Calculations on non-crystalline Ge24Sb20Se56 with r2SCAN with HSE06's shift (remark: a learned potential made the glass; this method failed a lab check: Tauc gap, between like materials) yield a calculated optical band gap (Tauc) of 1.17 eV.

With r2SCAN with HSE06's shift, we obtain for non-crystalline B50C18N32 (mass density 2.855 g cm⁻³) (remark: a learned potential made the glass; this method failed a lab check: refractive index) a refractive index at 633 nm of 2.582.

With r2SCAN meta-GGA, we obtain for amorphous Fe56Co30P14 (remark: a learned potential made the glass) a mass density (ρ) of 7.625 g cm⁻³, a mean coordination number of 12.4, a mean bond length of 2.549 Å and an energy of formation ΔE_f of -0.0697 eV per atom.

With r2SCAN meta-GGA, we obtain for a-B32Fe68 (remark: a learned potential made the glass) a mass density (ρ) of 7.109 g cm⁻³, a mean coordination number of 11.9, a mean bond length of 2.395 Å and an energy of formation ΔE_f of -0.0266 eV per atom.